First-principles data

Cd3PClI2 in Pm | DFT (PBEsol) | E_form -0.58 eV/atom
In2Ga6Se7S in P3m1, +0.5% biaxial strain in the (0001) plane | r²SCAN+D3(BJ) | cell length a 3.812 Å | unit-cell parameter c 32.49 Å | theoretical density 5.006 g/cm³ | mean NN distance 2.488 Å | minimum first-shell distance around In 2.596 Å | maximum first-shell bond length around indium 2.609 Å
CaZnSe2 in R-3m | SG4 | average volume per atom 21.6 Å³/atom
NaH4WNS4 in I-4 | PET-MAD-S 1.6+D3(BJ) (machine-learned potential) | E_form -0.63 eV/atom